First-principles data

sulfur interfacial diffusion at the coincidence-lattice interface of Rh(111) against Ta-terminated WC-type TaN(0001), coincidence-site match of 16:13 surface cells, θ = 13.9°, TaN strain 1.5%, 1.5% by RPBE (remark: the same calculation in r2SCAN missed its lab check; an idealized interface; may depend on the cell's width) → segregation energy referenced to the solute's lowest-energy site in bulk Rh (negative values favor segregation) -0.58 eV
a 3-atom Al cluster on W(110), with half a layer of O in threefold hollows (2×1), lowest form found, including any reaction with the surface by RPBE (remark: the same calculation in r2SCAN+rVV10 missed its lab check; it reacts with the surface, and a lower structure may well be missing) → cluster binding energy per atom vs. separated adatoms on the surface (positive = bound) 0.85 eV, energy per atom relative to the bulk metal -0.37 eV, Eb/n relative to isolated gas-phase atoms (positive = bound) 3.53 eV
amorphous Ga₂O₃ (a-Ga₂O₃), Ga atom (bonded to 4 O; 3.51 Å from the defect) at interstitial H (charge +1; as a hydroxyl; nearest metals Ga at 2.4 Å, Ga at 2.5 Å, Ga at 3.0 Å, Ga at 3.1 Å and Ga at 3.2 Å) by DFT-r2SCAN (remark: such values missed their lab check; a learned potential made the glass) → NQCC C_Q for Ga-71 35.9 MHz, quadrupole asymmetry parameter η 0.53
Si, substitutional antimony atom complexed with a substitutional tellurium atom (Sb_Si–Te_Si), charge 0, spin 1/2, about C3v symmetry, nucleus: Si with 4 Si at 2.36 Å, 4.46 Å from the atom with the most spin, mean of 3 alike by DFT-HSE06 (remark: the cell is far too small for this state; the isotropic part lacks core polarization) → eigenvalue of A(²⁹Si) closest to zero -21.3 MHz, middle principal silicon-29 HFC value by magnitude -21.6 MHz, largest-magnitude principal component of A(²⁹Si) -21.8 MHz
O vacancy near the interface of ZrO₂ on SiO₂ on Si(001), 1.7 Å into the amorphous SiO2 from interface 3, the second interface of SiO2 with ZrO2, at a site bonded to 2 Si, Fermi level at the VBM of Si, against O2 molecules by HISS (remark: one site in one model; not checked against measurements) → formation energy (q = +1) 6.92 eV, formation energy (q = 0) 6.23 eV
the reactant complex of the gas-phase ligand exchange MoH(O)2Cl + AlH3 → MoH2(O)2 + AlH2Cl, singlet by PBE0-D3(BJ)//ωB97X-D3(BJ) (remark: not checked against measurements) → ΔH_298 with respect to the isolated reactants -102.9 kJ mol⁻¹
Ru(0001) (clean surface), C atom (bonded to H, 2 C and Ru, and to Ru of the surface) of intact adsorbed RuCp2, adsorbed at a surface density of 0.99 × 10¹⁴ per cm² by RPBE ΔSCF on r²SCAN+rVV10 geometries (remark: its lab check passed, but had no case like this; partly dissociated, with a bond stretched by over 18%) → C 1s core-level binding energy (CLBE, Fermi-level reference, aligned to one measured peak) 284.31 eV
bare a-Al₂O₃, surface Al atom (bonded to 3 O, and to Cl of the adsorbate; 0.2 Å below the adsorbate-free surface's top heavy atom) beside intact adsorbed SiMe3Cl, adsorbed at a surface density of 0.90 × 10¹⁴ per cm² by PBEsol ΔSCF on r²SCAN+rVV10 geometries (remark: its lab check passed, but had no case like this; one small patch, and a learned potential made the glass; its calibration, in a metal, may not carry over; at best metastable, as a reacted form is lower) → Al 2p3/2 core ionization energy (relative to the vacuum level of the surface with no adsorbate, calibrated using one experimental peak) 79.42 eV
amorphous oxide with a metal composition of In:Ga:Zn = 1:4:1, O atom (bonded to 2 Ga and 1 Zn; to 2 Ga and 2 Zn without the defect; 3.10 Å from the defect) at an O vacancy (charge 0; the missing O was bonded to 1 In, 1 Ga and 1 Zn; nearest metals In at 2.3 Å, Zn at 2.3 Å, Ga at 2.6 Å, Ga at 2.6 Å and Zn at 3.2 Å) by DFT-r2SCAN (remark: not checked against measurements; a learned potential made the glass; it may ionize in a larger cell; includes a lasting rearrangement of the glass; with the core hole its sign may differ) → initial-state O 1s binding energy relative to the average for oxygen in the defect-free film 0.08 eV, defect-induced initial-state shift in the O 1s binding energy of the same atom -0.26 eV
surface reaction Mo((CH₃)₃CN)2(NH₃)* → Mo((CH₃)₃CN)2(NH₂)* + H* on β-Mo₂N(001) with mixed Mo/N termination by RPBE//rev-vdW-DF2 (remark: the program warned about an electronic state) → reaction barrier measured from the adsorbed reactant 1.26 eV
the reaction RhF6* → RhF5* + F* on Rh(111) precovered with 6.0 CH3 per nm², 1.01 nm² cell by harmonic transition-state theory on r²SCAN+rVV10//rev-vdW-DF2 (remark: the same calculation in rev-vdW-DF2 missed its lab check on clean surfaces' barriers; the energy of spin polarization is rev-vdW-DF2's; the search may have missed a lower arrangement of the layer; the slab's lower magnetic state isn't used; may be too fast, as any rise to the separated fragments isn't counted) → log10 of the forward rate constant in s⁻¹ at 200 °C 7.3, log10 of the forward rate constant in s⁻¹ at 300 °C 8.3, log10 of the forward rate constant in s⁻¹ at 400 °C 8.9
amorphous oxide with a metal composition of In:Ga:Zn = 3:2:1, Ga atom (neighbours O at 1.83, 1.91, 1.94 and 2.23 Å; H at 1.63 Å; nearest metal In at 2.84 Å; 1.63 Å from the defect) at an O vacancy holding one H (charge -1; as H on metal; the missing O was bonded to 2 In, 1 Ga and 1 Zn; nearest metals Ga at 1.9 Å, Zn at 2.1 Å, In at 2.2 Å, In at 2.4 Å and In at 3.6 Å) by DFT-r2SCAN (remark: not checked against measurements; a learned potential made the glass; it may ionize in a larger cell; metals trap two of the electrons, and in HSE06 such forms are almost never as stable as charge +1; without the cell's charged background, about 0.2 eV higher per unit of positive charge; with the core hole its sign may differ) → initial-state Ga 1s binding energy relative to the average for gallium in the defect-free film -0.08 eV, defect-induced initial-state shift in the Ga 1s binding energy of the same atom -0.19 eV
C-type Y₂O₃, fluorine substituting for oxygen complexed with a hydrogen interstitial (F_O–Hᵢ), charge -1, spin 1/2, about C1 symmetry, nucleus: F with 4 Y at 2.35 to 2.46 Å and 1 H at 2.48 Å, part of the defect, 2.35 Å from the atom with the most spin by PBEsol on HSE06 geometries (remark: in a test radical the isotropic part was over 25% off the all-electron value) → isotropic ¹⁹F hyperfine coupling constant 17.6 MHz, ¹⁹F dipolar hyperfine coupling T (A∥ = A_iso + 2T) 1.94 MHz
α-cristobalite SiO₂(101) with a single-silanol surface concentration of 4.9 × 10¹⁴ cm⁻², reaction In-O-H* + InMe3 → In-O-InMe2* + CH4 (next cycle's ligand exchange; following O-H* + InMe3 → O-InMe2* + CH4 and then O-InMe2* + H2O → O-InMe(OH)* + CH4 and then O-InMe(OH)* + H2O → O-In(OH)2* + CH4; the grafted In is bonded to one O and one OH of the surface), simulation box cross-sectional area: 1.63 nm2 by transition-state theory on HSE06-D3(BJ)//r²SCAN+rVV10 (remark: r2SCAN+rVV10 missed its lab check on barriers; the reference surface relaxed to a lower form; the starting fragment isn't quite the equation's) → log10 of the rate constant (s⁻¹) for reaction from the adsorbed state at 300 °C 5.8, log10 of the rate constant (s⁻¹) for reaction from the adsorbed state at 400 °C 6.7
monoclinic HfO₂ (P2₁/c, no. 14), tantalum substituting for hafnium complexed with a hydrogen interstitial (Ta_Hf–Hᵢ), total magnetization (μB): 0 for q = 0, 1 for q = -1 by DFT-HSE06 → trap level Et − Ev (0/−) 5.00 eV, trap depth Ec − Et (0/−) 0.72 eV
bare TiN(100), one impact of a neutral 15 eV Ar atom, incident along the normal, aimed at a point 0.1 Å from the highest Ti atom, on a line that passes 0.10 Å from Ti 0.2 Å below the top and 0.10 Å from N 2.2 Å below the top, slab at 0 K, depths below the host's highest atom, negative above it by r²SCAN molecular dynamics (remark: one trajectory, not a mean) → ΔE_pot at 194.4 fs 6.34 eV
near-interface C_O plus F in an a-SiO₂/a-InGaZnO₄ stack, distance from interface 1 into the amorphous InGaZnO₄: 5.4 Å by DFT-HSE06 (remark: one site in one model; includes a wider rearrangement of the stack; a lower state of another sort isn't counted; an unsure charge correction; not checked against measurements) → binding energy with respect to atomic F (positive = exothermic binding) at EF = EV of amorphous InGaZnO₄ 3.38 eV, F binding energy with EF at midgap of a-InGaZnO₄ (free-atom reference, positive = bound) 4.69 eV
4H-SiC (P6₃mc, no. 186), magnesium substituting for silicon complexed with titanium substituting for silicon (Mg_Si–Ti_Si), 4H polytype, charge -1, spin 1/2, on the quasi-cubic site of Si and the quasi-cubic site of Si, about C1 symmetry, nucleus: C with 3 Si at 1.81 to 1.82 Å and 1 Mg at 2.07 Å, 3.47 Å from the atom with the most spin by DFT-HSE06 → ¹³C hyperfine A-tensor eigenvalue closest to zero 0.03 MHz, principal ¹³C hyperfine coupling constant of intermediate magnitude 0.06 MHz, largest-magnitude principal component of the carbon-13 HFC tensor 10.9 MHz, core-polarization contribution to the ¹³C isotropic hyperfine coupling constant -3.78 MHz
missing oxygen atom with 2 added hydrogen atoms near the GaN(0001)/Al₂O₃ interface, interface 1 between GaN (Ga face, (0001)) and amorphous Al₂O₃, 1.1 Å into the Al₂O₃ by DFT-r2SCAN (remark: one site in one model; includes a wider rearrangement of the stack; a lower structure may be missing; not checked against measurements) → passivation reaction energy Er (products minus reactants) using H₂ molecules as the reference, with the Fermi level halfway between the GaN band edges -0.45 eV
tetragonal rutile SnO₂, aluminum substituting for tin complexed with zinc substituting for tin (Al_Sn–Zn_Sn), charge -2, spin 1/2, about Cs symmetry, nucleus: Sn with 6 O at 2.02 to 2.09 Å, 4.8 Å from the atom with the most spin by DFT-HSE06 (remark: the isotropic part lacks core polarization) → isotropic ¹¹⁹Sn hyperfine coupling constant A_iso 16.2 MHz, anisotropic ¹¹⁹Sn hyperfine coupling constant b (A∥ = a + 2b) 0.42 MHz
amorphous In-Ga oxide (In:Ga = 1:2), In atom (bonded to 6 O; 3.97 Å from the defect) at an O vacancy holding two H (charge +2; as one H on metal and a hydroxyl; the missing O was bonded to 3 Ga; nearest metals Ga at 1.8 Å, Ga at 2.3 Å, Ga at 2.7 Å, Ga at 3.0 Å and Ga at 3.0 Å) by DFT-r2SCAN (remark: such values missed their lab check, which had only other elements; a learned potential made the glass) → ¹¹⁵In quadrupolar coupling constant C_Q 152 MHz, quadrupole asymmetry parameter η 0.31
Ge, substitutional indium atom complexed with a lithium interstitial (In_Ge–Liᵢ), at the measured lattice, charge 0, C3v symmetry, atom: the defect's Li, with 9 Ge and 1 In as neighbours by DFT-r2SCAN → Einstein frequency along the stiffest axis (all other atoms fixed) 364 1/cm, second-highest vibrational wavenumber from the single-atom partial Hessian (all other atoms frozen) 327 1/cm, lowest vibrational wavenumber from the single-atom partial Hessian (all other atoms frozen) 325 1/cm
GaN, tin substituting for gallium complexed with a nitrogen vacancy (Sn_Ga–V_N), lowest-energy configuration for each charge state by DD-r²SCAN (remark: not checked against measurements) → min eig(Pij), elastic dipole tensor, q = +2, EF − E_VBM = 0 (positive for expansion) 5.3 eV, elastic dipole tensor, middle principal component, q = +2, EF at VBM, positive if the defect expands the lattice 9.1 eV, P1 in the +2 charge state for EF = Ev (elastic dipole principal values ordered P1 ≥ P2 ≥ P3, positive for dilatation of the crystal) 11.9 eV
W on Mo's site beside an adatom of H in free-standing monolayer 2H-MoTe2 by rev-vdW-DF2 (remark: the same atoms are lower as another defect; such values missed their lab check) → trap level Et − Ev (+/0) 0.70 eV, trap depth Ec − Et (+/0) 0.41 eV, defect level ε(+1/0) with respect to the vacuum level -4.38 eV, trap level Et − Ev (0/−) 1.01 eV, trap depth Ec − Et (0/−) 0.09 eV, defect level ε(0/-1) with respect to the vacuum level -4.07 eV